Computed values

crystal; symmetry; system; method; electron affinity [eV]
Pb2(SO4)F2; C2/c; (31-1) surface, ending in PbO3F over S, from the bulk band edges; r2SCAN; 2.1
Bi6TeO12; R-3; (11-20) surface, ending in Bi over O and O, from the bulk band edges; r2SCAN; 2.2
BeZn3S4 (001); No. 121; terminated by a half layer of Zn over 2 S, from the bulk band edges; HSE06; 2.2
ZnPdF6; R-3; (0001) surface, ending in half a plane of Zn over 3 F, from the bulk band edges; r2SCAN; 8.0